Sb2As3Se9 (P21/c) / r²SCAN+rVV10 / net moment 0.00 μB/atom
pretulite (ScPO₄) / HSE06+D3 / net moment 0.00 μB/atom
Zr₃C₂N (No. 164) / r²SCAN / net moment 0.00 μB/atom
chalcopyrite CaGeN₂ / rev-vdW-DF2 / net moment 0.00 μB/atom